First-principles data

AgSnF3 (space group R3c)
functional: r2SCAN+rVV10
volumetric mass density: 6.22 g cm⁻³
atomisation energy per atom: 3.85 eV per atom

LaNi2P2 (lanthanum nickel phosphide) (space group I4/mmm)
functional: r2SCAN
volumetric mass density: 6.60 g cm⁻³
decomposition energy ΔEd (compound minus competing phases): 14 meV per atom
atomisation energy per atom: 5.06 eV per atom
DOS at the Fermi level: 0.61 per eV per atom

TiAl4C4 (titanium aluminum carbide) (space group I4/m)
functional: r2SCAN
volumetric mass density: 3.10 g cm⁻³
decomposition energy ΔEd (compound minus competing phases): 285 meV per atom
atomisation energy per atom: 5.60 eV per atom
DOS at the Fermi level: 0.29 per eV per atom

Sn3S4 (tin sulfide) (space group R-3m)
functional: r2SCAN+rVV10
volumetric mass density: 4.40 g cm⁻³
decomposition energy ΔEd (compound minus competing phases): 84 meV per atom
atomisation energy per atom: 3.68 eV per atom

Th2PtAg2Hg (space group P-6m2)
functional: r2SCAN
volumetric mass density: 12.94 g cm⁻³
decomposition energy ΔEd (compound minus competing phases): 103 meV per atom
atomisation energy per atom: 4.44 eV per atom
DOS at the Fermi level: 0.53 per eV per atom

Li3F2 (lithium fluoride) (space group P-3m1)
functional: r2SCAN+rVV10
volumetric mass density: 1.93 g cm⁻³
atomisation energy per atom: 3.81 eV per atom
DOS at the Fermi level: 0.073 per eV per atom

Cs2SrGeO4 (space group P21/m)
functional: r2SCAN
volumetric mass density: 4.86 g cm⁻³
decomposition energy ΔEd (compound minus competing phases): -20 meV per atom
atomisation energy per atom: 4.51 eV per atom

ZnGaBiTe (zinc gallium bismuth telluride) (space group R3m)
functional: r2SCAN+rVV10
volumetric mass density: 6.56 g cm⁻³
decomposition energy ΔEd (compound minus competing phases): 39 meV per atom
atomisation energy per atom: 2.67 eV per atom

NaRhF4 (sodium rhodium fluoride) (space group Cmmm)
functional: r2SCAN+rVV10
volumetric mass density: 4.33 g cm⁻³
atomisation energy per atom: 3.97 eV per atom

TaPb4Se2 (tantalum lead selenide) (space group P3m1)
functional: r2SCAN+rVV10
volumetric mass density: 10.33 g cm⁻³
decomposition energy ΔEd (compound minus competing phases): 18 meV per atom
atomisation energy per atom: 4.16 eV per atom
DOS at the Fermi level: 0.40 per eV per atom

intermetallic Y2Au2Tl (space group P4/mbm)
functional: r2SCAN
volumetric mass density: 10.87 g cm⁻³
decomposition energy ΔEd (compound minus competing phases): -36 meV per atom
atomisation energy per atom: 4.26 eV per atom
DOS at the Fermi level: 0.60 per eV per atom

PbSeO3 (space group R3m)
functional: r2SCAN+rVV10
volumetric mass density: 6.77 g cm⁻³
decomposition energy ΔEd (compound minus competing phases): 43 meV per atom
atomisation energy per atom: 3.99 eV per atom
expt.: PbSeO3 (monoclinic, P21/m): density = 7 g/cm³ (298 K)

DyGeBO5 (space group P31)
functional: PBEsol
volumetric mass density: 6.16 g cm⁻³

LiGaSi2O6 clinopyroxene (space group C2/c)
functional: r2SCAN
volumetric mass density: 3.74 g cm⁻³
decomposition energy ΔEd (compound minus competing phases): 13 meV per atom
atomisation energy per atom: 5.79 eV per atom

intermetallic MgZrNi2Bi2 (space group I-42d)
functional: r2SCAN+rVV10
volumetric mass density: 9.10 g cm⁻³
atomisation energy per atom: 4.20 eV per atom

TlSmO2 (thallium samarium oxide) (space group R-3m)
functional: r2SCAN
volumetric mass density: 8.96 g cm⁻³
decomposition energy ΔEd (compound minus competing phases): 106 meV per atom

AgPt2S3 (space group P63mc)
functional: r2SCAN+rVV10
volumetric mass density: 8.90 g cm⁻³
atomisation energy per atom: 4.50 eV per atom
DOS at the Fermi level: 0.024 per eV per atom

SnS (space group Pnma)
functional: vdW-DF-cx
volumetric mass density: 5.29 g cm⁻³
decomposition energy ΔEd (compound minus competing phases): -117 meV per atom
expt.: density = 5.22 g/cm³ (orthorhombic, 298 K)

Cs2VO3F (space group Cm)
functional: r2SCAN+rVV10
volumetric mass density: 4.34 g cm⁻³
decomposition energy ΔEd (compound minus competing phases): 69 meV per atom
atomisation energy per atom: 4.90 eV per atom

sphalerite-type CdSe
functional: r2SCAN
volumetric mass density: 5.51 g cm⁻³
decomposition energy ΔEd (compound minus competing phases): -415 meV per atom
atomisation energy per atom: 2.56 eV per atom
expt.: density = 5.66 g/cm³ (zinc blende); CdSe (P63mc): cohesive energy = 108.8 kcal/mol (atomization energy per formula unit)

BaAlO(BO3) (space group P3)
functional: PBEsol
volumetric mass density: 4.10 g cm⁻³

Rb2LiYBr6 (rubidium lithium yttrium bromide) (space group I4/m)
functional: r2SCAN
volumetric mass density: 3.79 g cm⁻³
decomposition energy ΔEd (compound minus competing phases): -2 meV per atom
atomisation energy per atom: 3.56 eV per atom
expt.: Rb2LiYBr6 (phase not stated): density = 3.8 g/cm³ (Ce-doped)

intermetallic LiY2Ga3 (space group P3m1)
functional: r2SCAN
volumetric mass density: 5.31 g cm⁻³
decomposition energy ΔEd (compound minus competing phases): 52 meV per atom
atomisation energy per atom: 3.66 eV per atom
DOS at the Fermi level: 0.20 per eV per atom

TlHS (space group Cmc21)
functional: vdW-DF-cx
volumetric mass density: 6.19 g cm⁻³